DFT results

When a surface W atom (bonded to H and 10 W, and to C of the adsorbate; level with the adsorbate-free surface's top heavy atom) beside reacted SiMe3(NHSiMe3) (split into C5H16NSi2 (on W) and CH3 (on W)) on clean W(110) surface (0.88 nm⁻² coverage) is calculated with r2SCAN+rVV10 (remark: other products may be lower), the bond length d(W-H) is 2.13 angstrom, the shortest W–W bond is 2.67 angstrom, the upper end of the W–W bond-length range is 3.16 angstrom and the r(W_surf–C_ads) is 2.33 angstrom.